Calculated properties

At the r2SCAN+rVV10 level, the band of the umbrella of CH3 bonded to Si (3 modes per cell) at the reacting site before the step O-SiMe3* + InMe3 → O-InMe2* + SiMe4 (earlier: SiMe3(NMe2) binds at O-H and loses NMe2 as HNMe2) on α-cristobalite SiO2(101) with a single-silanol density of 4.9 nm⁻² (1.6 nm² per periodic cell) (remark: not checked against measurements) shows an IR band intensity per simulation cell (electric field along the surface normal) of 18 km/mol. According to rev-vdW-DF2, the band of the scissor of BH2 bonded to B (one mode per cell) at the reacting site after the step Si-H* + B2H6 → Si-B2H5* + H2 on Si(100)-(2×1), with one H on each dimer atom (1.2 nm² cell) (remark: not checked against measurements; the product may have lower forms) has an IR band intensity per simulation cell (electric field along the surface normal) of 4.9 km/mol.